antiparallel bilayer of CdI2-type ZnCl2 on HfS2 sliding from AbC AcB to AbC BaC stacking, sites lettered from the bottom, anions in capitals, strained to a common lattice by LDA (remark: not checked against measurements) => peak interlayer shear stress (out of AbC AcB stacking) 336 MPa
an antiparallel bilayer of HfS2 sliding from AbC AcB to AbC BaC stacking, under a vertical pressure of 2 GPa, sites lettered from the bottom, anions in capitals by optB86b-vdW (remark: not checked against measurements) => peak interlayer shear stress 477 MPa
bilayer of ZrSSe (S-Zr-Se from the bottom) on GaSe sliding from AbbA BaC to AbbA CbA stacking, sites lettered from the bottom, anions in capitals, strained to a common lattice by LDA (remark: not checked against measurements) => peak interlayer shear stress (out of AbbA CbA stacking) 458 MPa
WSSe bilayer on the AbA BcB-to-AbA CaC sliding path, upper layer S-W-Se and lower layer Se-W-S (bottom to top), under a vertical pressure of 1 GPa, sites lettered from the bottom, anions in capitals by r2SCAN+rVV10 (remark: not checked against measurements) => peak interlayer shear stress 627 MPa, 2D elastic constant C11 of one layer 145.4 N/m, 2D elastic constant C12 of one layer 30.0 N/m
bilayer of GaSe-type Ga2SSe (S-Ga-Ga-Se from the bottom) on H-MoTe2 sliding from AbA BaaB to AbA CbbC stacking, sites lettered from the bottom, anions in capitals, strained to a common lattice by LDA (remark: not checked against measurements) => peak interlayer shear stress (out of AbA BaaB stacking) 474 MPa